rev-vdW-DF2 gives an ordered monolayer of the thiol C11H22S (R-SH → RS* + ½ H2, R = undec-10-enyl) on bare Cu(111) substrate (remark: this kind of calculation missed its lab check; without the metal adatoms that real thiolates bind) a packing density with the lowest energy per molecule (out of 3.64, 4.55 and 5.21) of 3.64 molecules/nm².